Computed values

## hexagonal CoNi5 (space group P-6m2), (11-20) surface plane, 3.7 Å thick layer
MEAM (force field) results
surface formation energy: 1.94 J/m2

## monoclinic CdSn5Se6 (space group C2/m), (0 1 0) surface plane, 6.3 Å thick layer
PET-OMat-S (machine-learned potential) results
surface formation energy: 0.42 J/m2